Simulation summary

rev-vdW-DF2 run on BiPdSe (P3m1), neutral selenium on the palladium site (Se_Pd), 27-atom simulation cell finished: density of states within about 0.4 eV of the Fermi energy = 0.474 states/eV per atom
r2SCAN run on 1T-TaS2 (P-3m1) finished: density of states within about 0.4 eV of the Fermi energy = 0.462 states/eV per atom
r2SCAN run on Al₃Co₄Fe (P4/mmm) finished: density of states within about 0.4 eV of the Fermi energy = 0.295 states/eV per atom, spin polarization near the Fermi level = 23.33 %, highest spin magnetic moment among all atomic sites = 3.047 μ_B
HSE06 run on Hf₃P (Cmcm), neutral interstitial hydrogen (Hᵢ), 24-atom simulation cell finished: density of states within about 0.4 eV of the Fermi energy = 0.391 states/eV per atom
PBEsol run on Zn₄Pt₂Rh (I4/mmm), aluminum substitutional on zinc (Al_Zn), dopant: Al, 12.5% finished: density of states within about 0.4 eV of the Fermi energy = 0.282 states/eV per atom
r2SCAN run on In3Ga2Te5 (C2/m), Sb substituting for In (site 1 of 2), 11.1% Sb finished: density of states within about 0.4 eV of the Fermi energy = 0.397 states/eV per atom
HSE12 run on La8Rh5Co (I-4) finished: density of states within about 0.4 eV of the Fermi energy = 0.417 states/eV per atom
PBEsol run on Rh₂CaGe₂ (I4/mmm), neutral germanium interstitial (Geᵢ), 25-atom simulation cell finished: density of states within about 0.4 eV of the Fermi energy = 0.421 states/eV per atom
HSE06 run on Cu₈AgSe₆ (R-3), sulfur substitutional on selenium (S_Se), on 1 of 12 sublattice sites finished: density of states within about 0.4 eV of the Fermi energy = 0.394 states/eV per atom
r2SCAN run on RaMnN3 (Cmcm), neutral Ra vacancy, 30-atom cell finished: density of states within about 0.4 eV of the Fermi energy = 0.382 states/eV per atom
rev-vdW-DF2 run on D024 Pt₃Ti finished: density of states within about 0.4 eV of the Fermi energy = 0.576 states/eV per atom
r2SCAN run on Sn₄Au₂Co (P-1) finished: density of states within about 0.4 eV of the Fermi energy = 0.475 states/eV per atom
PBEsol run on V₅Se₄ (I4/m), cadmium substitutional on vanadium (Cd_V) (7-fold site), on 1 of 15 sublattice sites finished: density of states within about 0.4 eV of the Fermi energy = 0.739 states/eV per atom
PBEsol run on Ti₄La₃CaO₁₂ (Pm), neutral oxygen vacancy (V_O) (site 6 of 8), 40-atom simulation cell finished: density of states within about 0.4 eV of the Fermi energy = 0.397 states/eV per atom
PBEsol run on CuTiSb (I4/mmm) finished: density of states within about 0.4 eV of the Fermi energy = 0.627 states/eV per atom
r2SCAN+D3(BJ) run on Rh₃Ta (P6₃/mmc) finished: density of states within about 0.4 eV of the Fermi energy = 0.540 states/eV per atom